DFT results

1. pyrochlore-type lanthanum zirconate: HSE06 calculated max. energy gap near E_F 5.540 eV, calculated energy separation between the highest filled and lowest empty states 5.540 eV
2. clinohedrite (CaH2ZnSiO5), N replacing O (NO) (site 5 of 5), 1 out of 20: r²SCAN+D3(BJ)-ATM net spin magnetic moment per cell 1 μB, highest spin moment of any atom 0.580 μB